Task: estimate the r2SCAN+rVV10 result for CdBiSb (P1, triclinic).
Answer: plasma frequency 5.61 eV, rms Fermi velocity 9.73 ×10⁵ m/s, resistivity times mean free path 16.6 ×10⁻¹⁶ Ω m², lowest plasma frequency 3.89 eV, highest plasma frequency 6.65 eV and resistivity times mean free path along best axis 12.4 ×10⁻¹⁶ Ω m²

Task: estimate the r2SCAN result for Ca₂Pt₃CuGe₄ (P4̄m2, tetragonal).
Answer: plasma frequency 4.79 eV, rms Fermi velocity 6.33 ×10⁵ m/s, resistivity times mean free path 14.1 ×10⁻¹⁶ Ω m², lowest plasma frequency 2.75 eV, highest plasma frequency 5.53 eV and resistivity times mean free path along best axis 10.5 ×10⁻¹⁶ Ω m²

Task: estimate the r2SCAN+rVV10 result for PrTe₂Se (Cmcm, orthorhombic).
Answer: plasma frequency 6.41 eV, rms Fermi velocity 16.9 ×10⁵ m/s, resistivity times mean free path 20.2 ×10⁻¹⁶ Ω m², lowest plasma frequency 0.35 eV, highest plasma frequency 7.88 eV and resistivity times mean free path along best axis 13.4 ×10⁻¹⁶ Ω m²

Q: What does r2SCAN give for MgIrZnSi (P6̄m2, hexagonal)?
A: The plasma frequency is 5.49 eV, the rms Fermi velocity is 10.7 ×10⁵ m/s, the resistivity times mean free path is 18.1 ×10⁻¹⁶ Ω m², the lowest plasma frequency is 1.25 eV, the highest plasma frequency is 6.66 eV and the resistivity times mean free path along best axis is 12.3 ×10⁻¹⁶ Ω m².

Q: What does r2SCAN give for ZrNi₄Ga₂Al (R3̄m, rhombohedral)?
A: The plasma frequency is 4.97 eV, the rms Fermi velocity is 4.50 ×10⁵ m/s, the resistivity times mean free path is 9.88 ×10⁻¹⁶ Ω m², the lowest plasma frequency is 4.48 eV, the highest plasma frequency is 5.20 eV and the resistivity times mean free path along best axis is 9.26 ×10⁻¹⁶ Ω m².

Q: What does r2SCAN+rVV10 give for LiNb₂OTe₄Cl₁₀ (P1, triclinic)?
A: The plasma frequency is 0.91 eV, the rms Fermi velocity is 2.18 ×10⁵ m/s, the resistivity times mean free path is 139 ×10⁻¹⁶ Ω m², the lowest plasma frequency is 0.20 eV, the highest plasma frequency is 1.55 eV and the resistivity times mean free path along best axis is 50.0 ×10⁻¹⁶ Ω m².

Task: estimate the r2SCAN result for RhAg₇ (Fm3̄m, cubic).
Answer: plasma frequency 5.21 eV, rms Fermi velocity 6.75 ×10⁵ m/s and resistivity times mean free path 12.9 ×10⁻¹⁶ Ω m²

Q: What does r2SCAN give for GaAl₂B₂₈ (P1, triclinic)?
A: The plasma frequency is 0.45 eV, the rms Fermi velocity is 1.59 ×10⁵ m/s, the resistivity times mean free path is 430 ×10⁻¹⁶ Ω m², the lowest plasma frequency is 0.24 eV, the highest plasma frequency is 0.59 eV and the resistivity times mean free path along best axis is 270 ×10⁻¹⁶ Ω m².

Q: What does r2SCAN+rVV10 give for Zn2InSb2 (I4/mmm)?
A: The plasma frequency is 5.39 eV, the rms Fermi velocity is 9.40 ×10⁵ m/s, the resistivity times mean free path is 16.4 ×10⁻¹⁶ Ω m², the lowest plasma frequency is 3.87 eV, the highest plasma frequency is 6.01 eV and the resistivity times mean free path along best axis is 13.4 ×10⁻¹⁶ Ω m².

Q: What does r2SCAN give for Sr3Pd2Sn4 (C2/m)?
A: The plasma frequency is 2.33 eV, the rms Fermi velocity is 4.68 ×10⁵ m/s, the resistivity times mean free path is 45.3 ×10⁻¹⁶ Ω m², the lowest plasma frequency is 1.99 eV, the highest plasma frequency is 2.60 eV and the resistivity times mean free path along best axis is 37.6 ×10⁻¹⁶ Ω m².

Task: estimate the r2SCAN result for Ca2NiAu3Ga4 (P-4m2).
Answer: plasma frequency 5.09 eV, rms Fermi velocity 6.65 ×10⁵ m/s, resistivity times mean free path 13.1 ×10⁻¹⁶ Ω m², lowest plasma frequency 2.62 eV, highest plasma frequency 5.95 eV and resistivity times mean free path along best axis 9.63 ×10⁻¹⁶ Ω m²

Task: estimate the r2SCAN result for Ca6Pt2Ag (Immm).
Answer: plasma frequency 2.79 eV, rms Fermi velocity 4.02 ×10⁵ m/s, resistivity times mean free path 26.7 ×10⁻¹⁶ Ω m², lowest plasma frequency 2.68 eV, highest plasma frequency 2.96 eV and resistivity times mean free path along best axis 24.3 ×10⁻¹⁶ Ω m²

Q: What does r2SCAN give for FeNiAs (Pm, monoclinic)?
A: The plasma frequency is 1.01 eV, the rms Fermi velocity is 1.40 ×10⁵ m/s, the resistivity times mean free path is 75.4 ×10⁻¹⁶ Ω m², the lowest plasma frequency is 0.88 eV, the highest plasma frequency is 1.12 eV and the resistivity times mean free path along best axis is 64.5 ×10⁻¹⁶ Ω m².

Task: estimate the r2SCAN result for ScMoB2 (Pmc21).
Answer: plasma frequency 4.43 eV, rms Fermi velocity 4.96 ×10⁵ m/s, resistivity times mean free path 12.8 ×10⁻¹⁶ Ω m², lowest plasma frequency 2.28 eV, highest plasma frequency 6.66 eV and resistivity times mean free path along best axis 5.69 ×10⁻¹⁶ Ω m²

Q: What does r2SCAN give for Mg₃AuAl₃Ge₂ (P6̄2m, hexagonal)?
A: The plasma frequency is 3.42 eV, the rms Fermi velocity is 6.39 ×10⁵ m/s, the resistivity times mean free path is 27.9 ×10⁻¹⁶ Ω m², the lowest plasma frequency is 3.35 eV, the highest plasma frequency is 3.55 eV and the resistivity times mean free path along best axis is 27.3 ×10⁻¹⁶ Ω m².

Task: estimate the r2SCAN result for LaPtIn (Pnma, orthorhombic).
Answer: plasma frequency 2.96 eV, rms Fermi velocity 3.93 ×10⁵ m/s, resistivity times mean free path 24.0 ×10⁻¹⁶ Ω m², lowest plasma frequency 2.34 eV, highest plasma frequency 3.39 eV and resistivity times mean free path along best axis 18.8 ×10⁻¹⁶ Ω m²